| Crystal | System | Method | Remark | Result |
|---|---|---|---|---|
| the aqueous reaction CH3C(O)OOH + H10OSi5 (SMILES O[SiH]1[SiH2][SiH2][SiH2][SiH2]1) → CH3COOH + H10O2Si5 (SMILES O[SiH]1O[SiH2][SiH2][SiH2][SiH2]1) | undissociated molecules at 1 mol/L in pure water, no explicit solvent | LC-ωPBE-D3(BJ)/SMD//B3LYP-D4 | checked against only a few measurements | ΔrG(25 °C) -519.5 kJ mol⁻¹ |
| amorphous InZnO_x (In/Zn = 1/1) | O atom (bonded to 4 Zn; 3.46 Å from the defect) at interstitial H (charge -1; as a hydroxyl; nearest metals Zn at 2.7 Å, In at 2.7 Å, In at 2.8 Å, Zn at 2.8 Å and In at 3.0 Å) | r2SCAN | such values missed their lab check; a learned potential made the glass; it may ionize in a larger cell; metals trap two of the electrons, and in HSE06 such forms are almost never as stable as charge +1; includes a lasting rearrangement of the glass | ¹⁷O QCC (C_Q) -2.06 MHz; η (EFG) 0.58 |
| the gas-phase reaction Si(CH3)2(N(CH3)2)2 + HOSiH2OSiH2OH → Si(CH3)2(N(CH3)2)(OSiH2OSiH2OH) + HN(CH3)2 | second reactant: a molecular model of a pair of neighbouring silanols; surface modeled: silica | transition-state theory with Eckart tunneling on r²SCAN-D4//ωB97X-D3(BJ) | not checked against measurements; a proton relay through the neighboring OH wasn't searched, and can be far lower; part of the path wasn't followed, so the barrier may be higher | log10 k at 100 °C (high-pressure limit, k in cm³ molecule⁻¹ s⁻¹) -21.1; log10 k at 200 °C (high-pressure limit, k in cm³ molecule⁻¹ s⁻¹) -20.4; log10 k at 300 °C (high-pressure limit, k in cm³ molecule⁻¹ s⁻¹) -19.9; log10 k at 400 °C (high-pressure limit, k in cm³ molecule⁻¹ s⁻¹) -19.5 |
| Ta(110) (clean surface) | - | PBEsol on r²SCAN+rVV10 geometries | - | WF 4.88 eV |